With r2SCAN meta-GGA, we obtain for O vacancy with 2 added Cl atoms near the amorphous Al₂O₃/amorphous InGaZnO₄ interface (0.2 Å from interface 1 on the amorphous InGaZnO₄ side) (remark: one site in one model; shallow levels aren't counted) a stable defect charge at E_F − E_V = 0, with E_V that of a-InGaZnO₄ of 2 e and an equilibrium defect charge in the n-type limit, E_F = E_C of amorphous InGaZnO₄ of 0.00 e.